{"compound": "RbSn", "space_group": "I41/acd", "system": "temperature: 600, doping: 19", "method": "DFT (r2SCAN)", "n-type complexity factor Nv*K* at 600 K and n = 10¹⁹ cm⁻³": 2.8, "ratio of the maximum n-type power factor along the best axis to the worst-axis power factor at the same carrier concentration and 600 K": 3.2, "complexity factor at 600 K under 10¹⁹ cm⁻³ hole doping": 0.4, "p-type power factor anisotropy at 600 K (best-axis peak over worst-axis value at the same doping)": 1.2}